Simulation summary

In4Se3S in Pm, sheet, 2 layers by r²SCAN+D3(BJ) => computed lowest direct bandgap 1.579 eV
tetra-auricupride (AuCu), Mo at the Au position, 1-in-16 replacement by r²SCAN+rVV10 => ΔE_sub 1.7 eV
Ca2Rh3P in R-3m, rhombohedral by OFR2 => near-Fermi-level density of states (DOS, window half-width ≈ 0.4 eV) 0.499 states/eV per atom
Y6SbP2Se3 in P-1, triclinic, S at the P position, 1-in-6 replacement by HSE06 (remark: doubtful: it includes the strain energy of another functional's geometry) => ΔE_sub -0.3 eV